Simulation summary

orthorhombic Ba₂PtCu in Amm2 | TM | density of states within about 0.2 eV of the Fermi level: 0.701 states/eV per atom | mean Fermi velocity: 3.963 10⁵ m/s
Pt5Au in P4/mmm | r2SCAN+SOC | density of states within about 0.2 eV of the Fermi level: 1.278 states/eV per atom
hexagonal Zr₄GeC₂S in P6̄m2 | LDA | density of states within about 0.2 eV of the Fermi level: 0.333 states/eV per atom
tetragonal AgCuZnPbSe₄ in I4̄ | r2SCAN | density of states within about 0.2 eV of the Fermi level: 0.250 states/eV per atom
hexagonal V₃N in P6₃22, on the lattice of Fe3N | rMS-RPBEl | density of states within about 0.2 eV of the Fermi level: 1.149 states/eV per atom
rhombohedral Ca₂PtB in R3m | HSE06 | density of states within about 0.2 eV of the Fermi level: 0.659 states/eV per atom
tetragonal MoPdNi₂Ge₂ in P4mm, -0.5% uniaxial strain along [001] | TASK | density of states within about 0.2 eV of the Fermi level: 0.755 states/eV per atom
trigonal Al₃NPSb in P3m1, on the lattice of Ga3NPSb | MS1 (remark: doubtful) | density of states within about 0.2 eV of the Fermi level: 0.142 states/eV per atom